Simulation summary

When the Ta_i defect in monoclinic HfO2 (total magnetization (μB): 1 for q = -2, 0 for q = -3) is calculated with HISS (remark: one charge is never the lowest (negative U); the host also self-traps holes; such values missed their lab check), the vertical emission energy for radiative hole capture at charge state -3 is 5.56 eV.